DFT results

## HgHfF6 [R-3]
DFT-r2SCAN results
crystal density: 6.29 g/cm^3
E_hull (compound itself excluded from the hull): 44 meV per atom
E_coh per atom: 4.62 eV/atom

## Hf2FeNi [Fm-3m], no spin
DFT-r2SCAN results
calculated electronic band gap: 0.00 eV

## FrCrF4 [P-62m]
r2SCAN+U+rVV10 results
crystal density: 5.57 g/cm^3
E_hull (compound itself excluded from the hull): -31 meV per atom

## BaBF5 [Pmn21, orthorhombic]
DFT-PBE results
mean atomic volume: 14.3 Å³/atom

## calcium manganate [R-3, rhombohedral]
DFT-r2SCAN results
net magnetization: 0.00 μ_B/atom

## niobium dioxide fluoride [Pmma, orthorhombic]
r2SCAN+rVV10 results
mean atomic volume: 14.9 Å³/atom

## Mn2CuYO6 [Pmn21, orthorhombic]
DFT-r2SCAN results
net magnetization: 0.60 μ_B/atom

## Ti2LiCl6 [C2, monoclinic]
r2SCAN+U+rVV10 results
calculated direct gap E_g^dir: 0.86 eV